{"compound": "cubic AlPt7", "space_group": "Fm-3m, #225", "system": "at 6 GPa", "method": "DFT (r2SCAN)", "lattice parameter along the a axis [Å]": 7.781, "theoretical density [g/cm^3]": 19.63, "⟨dNN⟩ [Å]": 2.751, "shortest bond length from Pt to its first coordination sphere [Å]": 2.751, "maximum first-shell Pt–neighbour separation r_max [Å]": 2.751, "volume change [%]": -2.175}
{"compound": "Ti3NbNi2", "space_group": "P4/mmm", "method": "PET-OMat-S (machine-learned potential)", "min. optical phonon freq. at Γ (imag. as negative) [cm^-1]": 89.76}
{"compound": "SrCuSF", "space_group": "P4/nmm", "method": "vdW-DF3-opt2", "remark": "doubtful", "directionally averaged hole effective mass (harmonic mean) [m₀]": 0.888}
{"compound": "CsKNa2Te2", "space_group": "P4mm", "method": "MACE-MPA-0 (machine-learned potential)", "volume per atom [A^3/atom]": 38}